DFT results

| Crystal | Symmetry | Theory | Volume [Å³/atom] |
|---|---|---|---|
| Na2BeS2 (sodium beryllium sulfide) | Ibam | r2SCAN meta-GGA | 18.3 |